| Formula | Symmetry | System | Theory | Remark | Result |
|---|---|---|---|---|---|
| Nb$_{2}$CSe$_{2}$ | R-3m, rhombohedral | free-standing 2D crystal, number of layers: 2 | LDA | - | mean density of states in a window of roughly ±0.2 eV centred on E$_{F}$ 0.237 states/eV per atom |
| Cd$_{6}$S$_{2}$SeTe$_{3}$ | P3m1, trigonal | neutral S-site vacancy (site 2 of 2), supercell of 36 atoms | HSE06 | - | mean radial shift ⟨Δr⟩ of the defect's first neighbours (negative if inward) -0.203 Å; largest displacement of a host atom 0.934 Å |
| La$_{6}$CoZn$_{2}$ | P-62m, hexagonal | - | HSE06 | - | mean density of states in a window of roughly ±0.4 eV centred on E$_{F}$ 0.962 states/eV per atom |
| Cs2Y2S3Te | P3m1 | (11-20) surface, 4.1 Å film | r2SCAN | - | valence band maximum below the vacuum level 4.87 eV |
| MnRu$_{2}$As | Fm-3m, cubic | neutral Ru antisite on the Mn site, 32-atom simulation cell, with respect to the elemental phases | PET-OMat-S (machine-learned potential) | - | defect formation energy 2.01 eV |
| Co$_{3}$Al$_{2}$Si | P4/mmm, tetragonal | Sn replacing Al, 1 in every 8 substituted | HSE06 | doubtful: it includes the strain energy of another functional's geometry | ΔE$_{sub}$ 1.70 eV |
| ScIn$_{3}$S$_{6}$ | P2$_{1}$/m, monoclinic | - | HSE06 | - | enthalpy of formation -0.96 eV/atom |
| delafossite LaCuO$_{2}$ | R-3m, rhombohedral | As replacing Cu, 1 in every 8 substituted | HSE06 | - | calculated energy of the lowest unoccupied state relative to the highest occupied state 1.553 eV; net magnetic moment of the simulation cell (spin only) 2 Bohr magnetons |